DFT results

r2SCAN+U gives Mg$_{6}$Ni$_{3}$Fe$_{2}$O$_{12}$ (space group No. 12) a ΔH$_{f}$ of -2.28 eV atom⁻¹. r2SCAN meta-GGA predicts that Mg$_{2}$CoPd (space group No. 225) has a ΔH$_{f}$ of -0.23 eV atom⁻¹. r2SCAN meta-GGA predicts that Co4BeSi8 (space group Pm-3m) has a ΔH$_{f}$ of -0.28 eV atom⁻¹. r2SCAN meta-GGA gives Al$_{3}$B$_{2}$ (space group No. 10) a ΔH$_{f}$ of 0.00 eV atom⁻¹. r2SCAN+U predicts that ZnNiRuO4 (space group Imm2) has a ΔH$_{f}$ of -1.38 eV atom⁻¹. DFT (PBEsol) gives W$_{2}$Mo$_{2}$Mn$_{3}$ (space group No. 191) a ΔH$_{f}$ of 0.01 eV atom⁻¹. r2SCAN meta-GGA gives TiTa$_{3}$C (space group No. 11) a ΔH$_{f}$ of -0.39 eV atom⁻¹. r2SCAN meta-GGA gives SnSi$_{3}$ (space group No. 5) a ΔH$_{f}$ of 0.06 eV atom⁻¹. r2SCAN meta-GGA predicts that Hf3O5 (space group P-1) has a ΔH$_{f}$ of -3.50 eV atom⁻¹. r2SCAN+rVV10 gives Ni$_{2}$HfZrS$_{6}$ (space group No. 160) a ΔH$_{f}$ of -1.23 eV atom⁻¹. r2SCAN meta-GGA predicts that Ag$_{3}$Al (space group No. 139) (treated as non-magnetic) has a ΔH$_{f}$ of -0.03 eV atom⁻¹. r2SCAN meta-GGA gives Cu$_{3}$NbO$_{4}$ (space group No. 197) a ΔH$_{f}$ of -1.44 eV atom⁻¹. r2SCAN+rVV10 predicts that InGaSe (space group No. 166) has a ΔH$_{f}$ of -0.39 eV atom⁻¹. r2SCAN+rVV10 gives K4Ag18Te11 (space group Fm-3m) a ΔH$_{f}$ of -0.35 eV atom⁻¹. r2SCAN+rVV10 gives LaNbF$_{7}$ (space group No. 47) a ΔH$_{f}$ of -3.72 eV atom⁻¹. r2SCAN meta-GGA predicts that AcMnN$_{2}$ (space group No. 1) has a ΔH$_{f}$ of -1.05 eV atom⁻¹. r2SCAN meta-GGA predicts that Ru$_{6}$Si (space group No. 11) has a ΔH$_{f}$ of -0.07 eV atom⁻¹. r2SCAN+rVV10 predicts that Ge$_{2}$Bi$_{5}$ (space group No. 10) has a ΔH$_{f}$ of 0.05 eV atom⁻¹. r2SCAN meta-GGA gives GeSiO$_{4}$ (space group No. 82) a ΔH$_{f}$ of -2.37 eV atom⁻¹. r2SCAN meta-GGA predicts that Mn$_{3}$MoN$_{4}$ (space group No. 166) has a ΔH$_{f}$ of -0.61 eV atom⁻¹. r2SCAN+U gives CoScZrO$_{5}$ (space group No. 2) a ΔH$_{f}$ of -2.99 eV atom⁻¹. r2SCAN+rVV10 predicts that BiSbS (space group Pmmn) has a ΔH$_{f}$ of -0.15 eV atom⁻¹. r2SCAN meta-GGA predicts that PdSi$_{3}$ (space group No. 26) (treated as non-magnetic) has a ΔH$_{f}$ of -0.22 eV atom⁻¹. r2SCAN meta-GGA predicts that MnAu$_{5}$ (space group No. 164) has a ΔH$_{f}$ of -0.07 eV atom⁻¹. r2SCAN meta-GGA gives cubic Ti$_{3}$Sb a ΔH$_{f}$ of -0.44 eV atom⁻¹. r2SCAN meta-GGA predicts that La$_{3}$B$_{2}$ (space group No. 127) (treated as non-magnetic) has a ΔH$_{f}$ of -0.29 eV atom⁻¹. r2SCAN meta-GGA gives Ti$_{3}$MoN$_{5}$ (space group No. 12) a ΔH$_{f}$ of -1.47 eV atom⁻¹. r2SCAN meta-GGA predicts that Cs$_{2}$AuSn (space group No. 121) has a ΔH$_{f}$ of -0.34 eV atom⁻¹. r2SCAN meta-GGA predicts that Sr$_{4}$HfV$_{3}$O$_{12}$ (space group No. 229) has a ΔH$_{f}$ of -3.16 eV atom⁻¹. r2SCAN meta-GGA gives CaBi(PO4)Cl2 (space group P-1) a ΔH$_{f}$ of -2.30 eV atom⁻¹. r2SCAN+U gives MgW$_{2}$O$_{6}$ (space group No. 15) a ΔH$_{f}$ of -2.29 eV atom⁻¹. r2SCAN meta-GGA gives BaCuGaP2 (space group Pmc21) a ΔH$_{f}$ of -0.73 eV atom⁻¹.